Computed values

We ran a study of an altermagnet's splitting in HSE06 (with r²SCAN+U's k-mesh correction) on FePdF6 [C2/c] (remark: from a coarse k-mesh) and found that its average altermagnetic spin splitting (HSE06) is 0.059 eV.
When diiron trisulfide (Fe₂S₃) [Cmc2₁] is calculated with DFT-HSE06, the average altermagnetic spin splitting (HSE06) is 0.042 eV.
We ran a test of r²SCAN+U's magnetic order (no splitting calculated) on ZnCu₂O₃ [I4̄m2] (remark: not an altermagnet) and found that its average altermagnetic spin splitting (HSE06) is 0.000 eV.
When CoIBr [I2₁2₁2₁] is calculated with a study of an altermagnet's splitting in HSE06 (with r²SCAN+U's k-mesh correction) (remark: from a coarse k-mesh), the average altermagnetic spin splitting (HSE06) is 0.077 eV.
When OsScO₄ [P4̄2₁m] is calculated with DFT-HSE06, the average altermagnetic spin splitting (HSE06) is 0.109 eV.